Calculated properties

Within PBEsol, In2Si2O7 (P21/m) is found to have a calculated minimum direct energy gap of 2.497 eV.

Within CHGNet 0.3.0 (machine-learned potential), orthorhombic Al₂W₃O₁₂ is found to have a mean atomic volume of 16.4 Å3/atom.